Computed values

compound, space group, system, method, result
CaScCo4Si4, P4/mmm, -, r2SCAN meta-GGA, minimum plasma energy over polarizations 3.49 eV; planar-surface αs 46 %; plasmonic FOM (−Re ε/Im ε) at 633 nm 0.08; R(633 nm) 47 %; light transmittance τv of a layer of thickness 10 nm under daylight illumination 38 %; variation of reflectance R with polarisation at 633 nm 6 points
BaMg7Hg2, "P4/mmm, #123", "wavelength: 633, thickness: 10", DFT (PBEsol), minimum plasma energy over polarizations 3.88 eV; R(633 nm) 88 %; plasmonic FOM (−Re ε/Im ε) at 633 nm 2.51; L* value 95; a* -1; b* value 2